According to r2SCAN, vacancy-assisted Mn migration in PtAl2 (platinum dialuminide) (Fm-3m, no. 225) (on the Al sublattice, in a pair with one Al vacancy) has a Bader charge on Mn at the saddle point of 0.82 e, a transition-state manganese magnetic moment of 4.00 μ_B, a saddle-point relaxation volume of -1.9 Å^3, a shortest Mn–Pt separation in the transition-state geometry of 2.58 Å and a shortest Mn–Al separation in the transition-state geometry of 2.87 Å.

According to binary-encounter-Bethe (BEB) theory on G0W0 levels//ωB97X-D3(BJ), gaseous CClBrI (name: bromochloroiodomethyl radical) (remark: not checked against measurements) has a kiz (Maxwellian, Te = 2 eV) of 6.1e-16 m³/s, a kiz (Maxwellian, Te = 3 eV) of 4.5e-15 m³/s, a kiz (Maxwellian, Te = 5 eV) of 2.6e-14 m³/s and a kiz (Maxwellian, Te = 10 eV) of 1.2e-13 m³/s.

At the r2SCAN level, decohesion between adjacent (111) planes in GaAs (gallium(III) arsenide) (F-43m, no. 216) (complementary Ga- and As-terminated surfaces, initial interplanar distance 2.46 Å at the cleavage plane) shows an energy per unit area to pull the two half-crystals rigidly apart by 1.4 Å of 1.913 J/m2, an energy per unit area to pull the two half-crystals rigidly apart by 1.9 Å of 2.324 J/m2, an energy per unit area to pull the two half-crystals rigidly apart by 2.6 Å of 2.577 J/m2 and an energy per unit area to pull the two half-crystals rigidly apart by 3.6 Å of 2.664 J/m2.

At the HSE06 ΔSCF on r²SCAN+rVV10 geometries level, a Si atom (bonded to H and 3 C) of intact adsorbed SiHMe3 on hydroxylated monoclinic ZrO2(-111), with 4.5 bridging OH per nm² (coverage 0.75 per nm²) (remark: not checked against measurements) shows a core-level Si 2p3/2 binding-energy shift (relative to Si bonded to H and 3 C in gaseous SiHMe3) of -0.49 eV.

According to PBEsol ΔSCF on r²SCAN+rVV10 geometries, an F atom (in F5Mo; bonded to Mo; F-Mo 1.83 Å) of reacted MoF6 (split into F5MoO (with O from the slab, on Zn) and F (on Zn)) on bare wurtzite ZnO(10-10) surface (adsorption density 0.75 nm⁻²) (remark: not checked against measurements; other products may be lower; less sure, as electrons probably drifted into a level that the hole pulls down) has an EB(F 1s) − EB(F 1s, F bonded to Mo in MoF6 gas) of -2.20 eV.

According to r²SCAN with HSE06 band edges, N in an interstitial position (N_i) in ordered In0.25Al0.75As (P-43m, no. 215) (chemically ordered alloy) (remark: a lower state may be missing) has a ZPL of the conduction-band-to-defect transition (initial charge state 0) of 1.16 eV, a Franck–Condon shift for electron capture at charge 0 of 0.49 eV, a ⟨ħω⟩ (e⁻ capture, initial q = 0) of 36 meV, a S (Huang–Rhys, lower bound) for e⁻ capture at q = 0 of 13.5, a classical barrier for nonradiative electron capture in the 0 charge state of 0.23 eV and a full width at half maximum of the emission band at 300 K for electron capture at charge 0 of 0.40 eV.

According to r²SCAN+rVV10//rev-vdW-DF2, the Hf(HF)NF* fragmentation step giving HfNF* + HF* on a HfN(100) slab with an Hf/N mixed termination (remark: the same calculation in rev-vdW-DF2 missed its lab check; freeing the products takes more than this barrier; a reactant or product has no intact minimum) has an energy barrier for the surface reaction from the adsorbed initial state of 0.43 eV.

At the rev-vdW-DF2 level, CH3CH2OH* on hfac-precovered Rh(111) (1.3 hfac/nm²) (1.57 nm² cell, hfac: hexafluoroacetylacetonate) (remark: this method missed its lab check on clean surfaces) shows an adsorption energy E_ads (negative = bound) of -1.22 eV.

At the r²SCAN+rVV10 level, the reaction Si-N + H2 → Si-H + H-N of one molecule with one Si-N bond in Hf2Si2O5N2 in the amorphous state (at one 1.74 Å bond picked as typical, with the attacked Si bonded to 1 O and 3 N, and the leaving N to 2 Si and 1 Hf at angles of 91° and 138° to the bond) (remark: barely checked against measurements; a learned potential made the glass; other bonds change too; probably about 0.2 eV too low, to judge by coupled cluster on molecules; the search is unsure in glasses with a metal; the attacked bond doesn't fully break) shows a saddle-point energy (isolated molecule + pristine glass taken as zero) of 2.61 eV and an energy barrier relative to the most stable pre-reaction complex at the bond of 2.84 eV.

At the HISS level, the Mg-F pair (Mg_Si–F_i) in 4H-silicon carbide (P63mc, no. 186) (Si_h site, net magnetic moment 0 μB at q = -1 and 1 μB at q = -2, not the lowest-energy form but a metastable one at q = -1) (remark: a lower electronic state was found; one charge is never the lowest (negative U); one vibration describes it poorly; such values missed their lab check) shows a Huang–Rhys factor S for relaxation in charge state -1 from the geometry of charge state -2 of 49, an effective phonon energy at charge -1, -1/-2 configuration coordinate of 40 meV and an effective phonon energy at charge -2, -1/-2 configuration coordinate of 47 meV.

At the r²SCAN + harmonic transition-state theory level, I_i diffusion in TiSi2 (titanium disilicide) (Fddd, no. 70) (HI and H2 both at 1 bar, dilute solution assumed and compound formation excluded, fastest-direction component, along [001] with a the short axis and c the long axis, host Si pushed off its site and replaced by I in the equilibrium geometry) (remark: not checked against measurements; the small cell strains the interstitial, raising its energy; the small cell strains the saddle, raising its energy; one saddle of the network is mostly a move of host atoms, with an assumed prefactor; one hop wasn't confirmed by a DFT saddle, so a barrier may be higher) shows a log₁₀ of the permeability Φ (atoms m⁻¹ s⁻¹) at 100 °C of -90.3, a log₁₀ of the permeability Φ (atoms m⁻¹ s⁻¹) at 400 °C of -42.5 and a log₁₀ of the permeability Φ (atoms m⁻¹ s⁻¹) at 800 °C of -20.3.

According to rev-vdW-DF2, the decomposition of chemisorbed or physisorbed CH3CHC to surface-bound CH2CHC and H on Si/Ti-terminated Ti5Si3(0001) (remark: not checked against measurements; the program warned about an electronic state) has a reaction energy relative to isolated adsorbed species, without coadsorbate interactions of -0.97 eV.

According to binary-encounter-Bethe (BEB) theory on G0W0 levels//ωB97X-D3(BJ), gaseous SiS (name: silicon monosulfide) (remark: not checked against measurements) has an incident electron energy at maximum ionization cross section of 54 eV.

At the r²SCAN+rVV10 level, the reaction O-H* + BCl3 + MeNH2 → O-BCl2* + MeNH2·HCl (first ligand exchange) on α-cristobalite SiO2(101) slab with 4.9 single Si–OH groups per square nanometer of surface (computational cell spanning 1.63 nm^2) (remark: the saddle covers only a later part of the step; so low a frequency is only rough) shows a TS imaginary frequency (lower bound) of 92 cm-1.

According to r²SCAN on r²SCAN+rVV10 geometries, the reaction Y-O + H2 → Y-H + H-O of one molecule with one Y-O bond in Y2O3 in the amorphous state (lowest identified by screening such bonds) (remark: barely checked against measurements; a learned potential made the glass; probably about 0.2 eV too low, to judge by coupled cluster on molecules; the search is unsure in glasses with a metal; the molecule may have easier ways to react) has a saddle-point energy (isolated molecule + pristine glass taken as zero) of 0.37 eV.

According to a mean-field microkinetic model on rev-vdW-DF2 (worse than guessing on published processes), thermal atomic layer deposition of iridium on Ir(100) from the CpIr(CO)₂ precursor and H2O co-reactant (doses: 10 Pa for 2 s then 100 Pa for 10 s, with 5 s purges) (remark: this model missed its lab check; the precursor already loosens a ligand as it lands; the model has no sink for the precursor's carbon, so any that stays limits growth; no sign that the precursor is stable; rests on which adsorbates are assumed to crowd each other; the precursor may go on decomposing, so the real window may end far lower; the film may be impure) has a maximum ALD window temperature in a 50–400 °C scan of 400 °C.

At the HSE06 on r²SCAN geometries level, a Ga atom (neighbours O at 1.89, 1.94, 1.99 and 2.00 Å; H at 1.66 Å; nearest metal Zn at 3.14 Å; 1.66 Å from the defect) at an O vacancy with one H 2.2 Å away (charge -1; as H on metal; the missing O was bonded to 2 Ga and 1 Zn; the metals nearest to the vacant site are Ga at 1.6 Å, Zn at 1.7 Å, Ga at 2.7 Å, Zn at 3.1 Å and Zn at 3.2 Å) in amorphous In-Ga-Zn oxide (In:Ga:Zn = 1:1:2) (remark: such values missed their lab check; a learned potential made the glass; metals trap two of the electrons, and in HSE06 such forms are almost never as stable as charge +1; includes a lasting rearrangement of the glass) shows a C_Q (e²qQ/h) of ⁷¹Ga of -10.3 MHz and an asymmetry parameter η of the electric field gradient tensor of 0.78.

According to HSE06 ΔSCF on r²SCAN+rVV10 geometries, a C atom (bonded to 3 H and N; C-N 1.49 Å; one of 2 alike) of intact adsorbed Hf(NMe2)4 on dimerized (100) surface of Si0.5Ge0.5 with (2×1) periodicity and one chlorine atom adsorbed on each dimer atom (adsorption density 0.82 nm⁻²) (remark: not checked against measurements; one random arrangement of the alloy; at best metastable, as a reacted form is lower) has a carbon 1s core-electron binding-energy shift relative to C bonded to 3 H and N in gaseous Hf(NMe2)4, averaged over 8 such atoms of 0.18 eV.

At the r2SCAN level, ordered Rh-for-W substitution (1 per 16 W sites) in W (tungsten) (Im-3m, no. 229) (neutral W15Rh supercell, space group Pm-3m) (remark: good to about 1 Å³) shows a misfit volume per Rh solute atom with respect to the pure host of -1.6 Å^3.

At the HSE06 + one-dimensional multiphonon theory level, the C-vacancy pair (C_O–Vac_O) in β-gallium(III) oxide (O sites with 3 Ga ligands, mean bond length 1.91 Å, and 4 Ga ligands, mean bond length 2.01 Å, net spin moment 1 μB when the charge is +1 and 0 μB when it is 0, metastable geometry at charge +1) (remark: one charge is never the lowest (negative U); other routes probably dominate; depends on where the coupling is taken; such values missed their lab check badly, and real capture can be far faster) shows a direct MPE electron capture cross section at 300 K (initial charge +1) of 2.4e-16 cm², a direct MPE electron capture cross section at 150 K (initial charge +1) of 3.1e-16 cm², a direct MPE electron capture cross section at 450 K (initial charge +1) of 2.1e-16 cm², a Cn (300 K, direct multiphonon capture, defect charge q = +1 before capture) of 5.3e-09 cm³/s and an Ea of the electron capture cross section around 300 K, defect initially in charge state +1 of -0.01 eV.

According to HSE06 on r²SCAN+rVV10 geometries, the Ruddlesden-Popper phase Ca4Ti3O10 ((001) film at +2% biaxial strain, space group Pc) (remark: not checked against measurements; the Ruddlesden-Popper cell can't hold tilts that may lower it) has a calculated energy band gap of 4.1 eV.

According to HSE06-D3(BJ)//r²SCAN+rVV10, the etch step (*Si)2(*SiF)SiF + F(g) → (*Si)2SiF2 + *SiF• (F• breaking the Si-Si dimer bond) on Si(100)(2×1)-F, one F atop each dimer atom (in-plane supercell area: 1.18 nm2) (remark: not checked against measurements) has a reaction energy ΔEr from the isolated reactants to the product of -3.84 eV.

According to r²SCAN ΔSCF on r²SCAN+rVV10 geometries, a C atom (in C4H12NSi; bonded to 3 H and Si) of reacted SiMe2(NMe2)2 (split into C4H12NSi (on Ta), C2H5N (on Ta) and H (on Ta)) on adsorbate-free Ta(110) (adsorption density 0.81 nm⁻²) (remark: not checked against measurements; other products may be lower) has a C 1s CLS (reference: C bonded to 3 H and Si in gaseous BDMADMS, adsorbate-free surface WF added) of -0.51 eV, an initial-state part of the C 1s shift (relative to C bonded to 3 H and Si in gaseous SiMe2(NMe2)2, after adding the adsorbate-free surface's work function) of 1.77 eV and a final-state (screening) part of the C 1s shift (relative to C bonded to 3 H and Si in gaseous SiMe2(NMe2)2, after adding the adsorbate-free surface's work function) of -2.28 eV.

At the ωB97M-V//ωB97X-D3(BJ) level, the gas-phase ion-pair formation e⁻ + Co(MeCp)(C4H6) → Co(C4H6)⁺ + MeCp⁻ + e⁻ (ligand: butadiene) (remark: not checked against measurements) shows a thermodynamic threshold energy at 0 K of 8.36 eV.

At the HSE06-D3//r²SCAN+rVV10 level, PCl3 on clean monoclinic HfO2(-111) (coverage 0.76 per nm², reacted: split into PCl2 (on Hf and O) and Cl (on Hf), 1 P-Cl bond opened) (remark: not checked against measurements; other products may be lower) shows a reactive adsorption energy relative to the gas-phase molecule (negative = exothermic) of -3.21 eV.

According to DD-r²SCAN, the B-O pair (B_Si–O_N) in β-silicon nitride (at the N site with 3 Si neighbors (average distance 1.73 Å), spin moment 0 μB in the 0 charge state and 1 μB in the -1 charge state) (remark: one charge is never the lowest (negative U); such values missed their lab check) has a FWHM at 0 K of the luminescence from hole capture by a centre of charge -1 of 0.92 eV.

At the r²SCAN+rVV10 level, a (001)-cut slab of θ-Al2O3 (C2/m) with 5 cationic layers and vacuum on both sides (indices based on a 11.8 × 2.9 × 5.6 Å unit cell, bare surfaces) (remark: not checked against measurements; the k-mesh can miss a band edge) shows a depth of the bulk conduction band minimum below the higher of the two surface vacuum levels of 4.57 eV.

At the ωB97X-D3(BJ) level, the transition state of the gas-phase ligand exchange WBr5 + BCl3 → WBr4Cl + BBrCl2 (doublet path, step 1 of 2) shows a distance between the B and Br atoms that become bonded in the reaction of 2.71 Å and a Mayer bond order (MBO) of the B–Br bond created during the reaction of 0.23.

According to LAK on r²SCAN geometries, an O atom (bonded to 3 In and 1 Zn; 3.47 Å from the defect) at an O vacancy (charge 0; the missing O was bonded to 3 In and 1 Zn; nearest metals Zn at 1.6 Å, In at 2.0 Å, In at 2.0 Å, In at 2.9 Å and In at 3.1 Å) in amorphous InZnO_x (In/Zn = 1/1) (remark: such values missed their lab check; a learned potential made the glass) has a ¹⁷O quadrupolar coupling constant C_Q of -2.31 MHz.

According to harmonic transition-state theory on rev-vdW-DF2, SiCl3I* → SiCl2I* + Cl* on the Sc/Si-terminated ScSi(010) surface (lattice constants c < a < b) (remark: this method missed its lab check on barriers; it probably has a faster way to split; only an estimate, as no saddle converged; a reactant or product has no intact minimum) has a log10 of the reverse rate constant in s⁻¹ at 300 °C, per site at unit coverages of -24.2.

At the ωB97M-V//ωB97X-D3(BJ) level, the gas-phase oxidative addition TaHCp2 + Si2H6 → TaH(SiH3)2Cp2 (remark: this method missed its lab check on transition metals' reaction enthalpies; strong spin-orbit coupling is left out) shows an enthalpy of reaction at 298 K of -177.9 kJ mol⁻¹, a Gibbs free energy of the products relative to the reactants at 100 °C and 1 bar of -102.0 kJ mol⁻¹, a Gibbs free energy of the products relative to the reactants at 200 °C and 1 bar of -81.6 kJ mol⁻¹, a Gibbs free energy of the products relative to the reactants at 300 °C and 1 bar of -61.3 kJ mol⁻¹ and a Gibbs free energy of the products relative to the reactants at 400 °C and 1 bar of -41.1 kJ mol⁻¹.

According to LAK on r²SCAN geometries, an In atom (with a share of the trapped electrons; neighbours O at 2.15, 2.22 and 2.33 Å; nearest metal Zn at 3.01 Å; 2.03 Å from the defect) at an O vacancy with one H 4.0 Å away (charge -1; as H on metal; the missing O was bonded to 2 In and 1 Ga; the metals nearest to the vacant site are Zn at 1.7 Å, In at 2.0 Å, In at 2.5 Å, Zn at 3.0 Å and Ga at 3.5 Å) in amorphous InGaZnO4 generated with a cooling rate of 270 K/ps (remark: such values missed their lab check, which had only other elements; a learned potential made the glass; it may ionize in a larger cell; metals trap two of the electrons, and in HSE06 such forms are almost never as stable as charge +1) has a C_Q(¹¹⁵In) of 237 MHz and an asymmetry parameter η of the electric field gradient tensor of 0.72.